OSiO adsorbed on Al-terminated Al3Ti(110)
functional: rev-vdW-DF2
remark: the surface itself rearranges
net Bader charge on the adsorbate: -2.61 e
work function change on adsorption (one adsorbate per 1.4 nm²): -0.12 eV
highest harmonic wavenumber of the adsorbate: 660 cm-1

cyclo[CCCHCHCHCH] adsorbed on Ru(10-15)
functional: rev-vdW-DF2
net Bader charge on the adsorbate: -0.74 e
work function change on adsorption (one adsorbate per 1.35 nm²): -0.35 eV
highest harmonic wavenumber of the adsorbate: 3073 cm-1

B<sub>2</sub>H<sub>6</sub> on Si(100)-(2×1) bearing a NH<sub>2</sub>–H pair on every dimer in the same-side (non-alternating) arrangement along the row, molecular adsorption, coverage 0.85 nm⁻²
functional: r²SCAN+rVV10
net Bader charge on the adsorbate: -0.03 e
vacuum level shift on adsorption: 0.07 eV

CH3O adsorbed on Ir(211)
functional: rev-vdW-DF2
net Bader charge on the adsorbate: -0.39 e
work function change on adsorption (one adsorbate per 1.09 nm²): -0.38 eV
highest harmonic wavenumber of the adsorbate: 3019 cm-1

SiClCH2CHCH2(ads) on CoSi(100) with Co/Si termination
functional: rev-vdW-DF2
net Bader charge on the adsorbate: -0.08 e
work function change on adsorption (one adsorbate per 1.17 nm²): -0.27 eV
highest harmonic wavenumber of the adsorbate: 3102 cm-1

acetylacetone (enol) adsorbed on hydroxylated wurtzite ZnO(10-10), with 3.0 terminal OH, 3.0 bridging OH and 3.0 H2O per nm², molecular adsorption, coverage 0.75 nm⁻²
functional: r²SCAN+rVV10
remark: at best metastable, as a reacted form is lower in r2SCAN+rVV10
net Bader charge on the adsorbate: 0.01 e
vacuum level shift on adsorption: -0.49 eV

1-methoxy-2-methyl-2-propanol adsorbed on bare Cu(111), molecular adsorption, coverage 1.14 nm⁻²
functional: r²SCAN+rVV10
net Bader charge on the adsorbate: -0.02 e
work function change on adsorption: -1.27 eV

SiBr(ads) on TaSi<sub>2</sub>(10-12) with Si termination
functional: rev-vdW-DF2
net Bader charge on the adsorbate: -0.34 e
work function change on adsorption (one adsorbate per 1.53 nm²): 0.09 eV
highest harmonic wavenumber of the adsorbate: 437 cm-1

CH<sub>2</sub>CH adsorbed on an aluminum-terminated γ-TiAl(110) slab
functional: rev-vdW-DF2
net Bader charge on the adsorbate: -1.82 e
work function change on adsorption (one adsorbate per 1.37 nm²): -0.08 eV
highest harmonic wavenumber of the adsorbate: 3040 cm-1

CH<sub>2</sub>CHCH on Co/Si-terminated CoSi<sub>2</sub>(110)
functional: rev-vdW-DF2
net Bader charge on the adsorbate: -1.38 e
work function change on adsorption (one adsorbate per 1.21 nm²): -0.38 eV
highest harmonic wavenumber of the adsorbate: 3038 cm-1

MoF adsorbed on Mo(110) precovered with 6.2 I per nm², 1.12 nm² cell
functional: rev-vdW-DF2
net Bader charge on the adsorbate: 0.03 e
work function change on adsorption: 0.25 eV
highest harmonic wavenumber of the adsorbate: 560 cm-1

cyclo[CH(SiI<sub>2</sub>)CHCHCHCH]* on Si-terminated IrSi(011) (lattice axes b < a < c)
functional: rev-vdW-DF2
remark: some starts fell apart, so it may be short-lived
net Bader charge on the adsorbate: -0.75 e
work function change on adsorption (one adsorbate per 1.57 nm²): -0.39 eV
highest harmonic wavenumber of the adsorbate: 3099 cm-1

HF on the (111) surface of rhodium precovered with 11.9 oxygen atoms per nm², slab area 1.01 × 10⁻¹⁴ cm² per cell
functional: rev-vdW-DF2
net Bader charge on the adsorbate: -0.02 e
work function change on adsorption: 0.24 eV
highest harmonic wavenumber of the adsorbate: 3671 cm-1

Hf(NMe2)4 adsorbed on Ge(100)-(2×1), with one Cl on each dimer atom, molecular adsorption, coverage 0.78 nm⁻²
functional: r²SCAN+rVV10
remark: the gap nearly closes, so it's sensitive to the cell and method; at best metastable, as a reacted form is lower in r2SCAN+rVV10
net Bader charge on the adsorbate: 0.12 e
vacuum level shift on adsorption: -0.46 eV

CH<sub>3</sub>CH(CH<sub>2</sub>)NC(CH<sub>3</sub>)O/Co(0001)
functional: rev-vdW-DF2
net Bader charge on the adsorbate: -0.88 e
work function change on adsorption (one adsorbate per 0.85 nm²): -1.38 eV
highest harmonic wavenumber of the adsorbate: 3064 cm-1

CH<sub>3</sub>CH<sub>2</sub>CH<sub>2</sub>CH* on Si-terminated C54-TiSi<sub>2</sub>(111)
functional: rev-vdW-DF2
net Bader charge on the adsorbate: -1.31 e
work function change on adsorption (one adsorbate per 1.36 nm²): -0.33 eV
highest harmonic wavenumber of the adsorbate: 3001 cm-1